Calculated properties

According to GGA-PBEsol, titanium(III) oxyfluoride(0001) surface (#166) (slab thickness = 11.5 Å) has a density of states within about 0.2 eV of the Fermi energy of 0.717 states/eV per atom, a spin polarization near the Fermi level of 95.40 % and a max. atomic spin moment m_s of 0.940 Bohr magnetons.
According to DFT-LDA, SrAg2As2(100) surface (#129) (slab thickness = 11.0 Å) has a density of states within about 0.2 eV of the Fermi energy of 0.262 states/eV per atom.
According to DFT-LDA, HfTi2 (#12) has a density of states within about 0.2 eV of the Fermi energy of 1.146 states/eV per atom.
According to GGA-PBE, the (111) surface of L12 NbZn3 (Pm-3m) (6.8 Å film) has a density of states within about 0.2 eV of the Fermi energy of 0.970 states/eV per atom.
According to GGA-PBEsol, NbW4(010) surface (#69) (slab thickness = 6.7 Å) has a density of states within about 0.2 eV of the Fermi energy of 0.885 states/eV per atom.
At the GGA-PBEsol level, the (010) surface of TiHf2NbC4 (C2/m) (7.9 Å film) shows a density of states within about 0.2 eV of the Fermi energy of 0.327 states/eV per atom.
At the r²SCAN level, Cu2NiSn(001) surface (#63) (slab thickness = 6.5 Å) (remark: doubtful) shows a density of states within about 0.2 eV of the Fermi energy of 0.578 states/eV per atom.
According to GGA-PBEsol, calcium digermanide(11-20) surface (#186) (slab thickness = 6.0 Å) has a density of states within about 0.2 eV of the Fermi energy of 0.436 states/eV per atom.
At the DFT-LDA level, a sheet of MgSiTe3 (R3m) (2 layers) shows a density of states within about 0.2 eV of the Fermi energy of 0.446 states/eV per atom.
At the WC level, the (110) surface of RuIr (P4/mmm) (5.7 Å film) shows a density of states within about 0.2 eV of the Fermi energy of 1.439 states/eV per atom.
At the GGA-PBE level, the (001) surface of FeB-type YNi (Pnma) (13.5 Å film) (remark: doubtful: the k-mesh, or the interpolation on it, may be too coarse) shows a density of states within about 0.2 eV of the Fermi energy of 0.690 states/eV per atom.
According to GGA-PBE, bcc iron(111) surface (slab thickness = 4.9 Å) (remark: doubtful) has a density of states within about 0.2 eV of the Fermi energy of 1.117 states/eV per atom.
According to r2SCAN+rVV10, HfTa2C3 (#71) has a density of states within about 0.2 eV of the Fermi energy of 0.265 states/eV per atom.
At the r²SCAN level, LaNiBN(001) surface (#129) (slab thickness = 14.7 Å) shows a density of states within about 0.2 eV of the Fermi energy of 0.522 states/eV per atom.
According to r2SCAN+rVV10, D03-ordered Fe3Co(110) surface (slab thickness = 8.0 Å) has a density of states within about 0.2 eV of the Fermi energy of 0.602 states/eV per atom, a spin polarization near the Fermi level of -71.46 % and a max. atomic spin moment m_s of 2.950 Bohr magnetons.
According to optB88-vdW, IrCoCdSi (P4mm) has a density of states within about 0.2 eV of the Fermi energy of 0.529 states/eV per atom, a mean Fermi velocity ⟨v_F⟩ of 3.863 10⁵ m/s, a spin polarization near the Fermi level of -3.48 % and a max. atomic spin moment m_s of 0.103 Bohr magnetons.